First-principles data

- InGaS3 (space group Cmc21), species: H2O: r2SCAN+rVV10 energy given off on taking up H2O 0.71 eV per molecule, mass that the first step takes up as H2O 0.0 %
- ThInPo (space group I4/mmm), species: H2O: r2SCAN meta-GGA energy given off on taking up H2O 5.09 eV per molecule, mass that the first step takes up as H2O 0.5 %
- Li2Ce4N4S3 (space group R3m), species: H2O: r2SCAN+rVV10 energy given off on taking up H2O 2.02 eV per molecule, mass that the first step takes up as H2O 5.0 %